DFT results

| crystal | space group | case | experiment | functional | remark | result |
|---|---|---|---|---|---|---|
| Cr3N | P6322, no. 182 | -1.5% biaxial strain in the (0001) plane | - | r²SCAN | - | calculated band gap 0.00 eV |
| Pb3P4 | P-43m | - | - | GGA-PBEsol | doubtful: two programs disagree under PBEsol | Poisson's ratio (Hill average) 0.181 |
| RhAl5 | P4/mmm, no. 123 | - | - | GGA-PBEsol | - | resistivity from phonons at 300 K (in the basal plane) 7.189 μΩ cm; resistivity from phonons at 300 K (along c) 10.76 μΩ cm; electron-phonon coupling constant λ 0.401; electrons' mean free path at 300 K 12.68 nm |
| AsOBr | P4/nmm, no. 129 | - | - | r²SCAN | - | hole mass (harmonic mean over directions) 0.664 m_e |
| In2GaN3 | P-3m1, no. 164 | at 10 GPa | - | r²SCAN | - | lattice constant a 3.147 Å; lattice constant c 7.744 Å; density 8.534 g/cm³; mean distance to the nearest neighbour 2.206 Å; shortest distance from In to its first shell of neighbours 2.264 Å; longest distance from In to its first shell of neighbours 2.280 Å |
| HfTaSi | P4/nmm, no. 129 | - | - | SCAN | - | formation energy -0.65 eV per atom |
| AgZn2InSe4 | I-42m, no. 121 | - | - | PET-OMat-S+D3(BJ) (machine-learned potential) | - | volume 25.1 Å³ per atom |
| rock-salt PbTe | - | +2.25% uniaxial strain along [110] | unstrained PbTe (NaCl type, Fm-3m): band gap = 0.29 eV (at L) | DFT-LDA | - | calculated band gap 0.37 eV |
| MoGeP | P4/nmm | - | - | DFT-LDA | doubtful: it includes the strain energy of another functional's geometry | formation energy -0.16 eV per atom |
| NbPd2 | Immm, no. 71 | at 6 GPa | - | DFT-LDA | without LO-TO splitting | highest zone-center phonon 220 cm⁻¹ |
| Ti3RhNi2 | P4/mmm, no. 123 | - | - | r2SCAN+rVV10 | - | volume 13.7 Å³ per atom |
| ZnAlGaSe2STe | P1 | - | - | GGA-PBEsol | - | lowest optical phonon at the zone centre (negative if imaginary) 73.25 cm⁻¹; mean electronic relative permittivity 7.542; long-wavelength refractive index (mean over directions) 2.746 |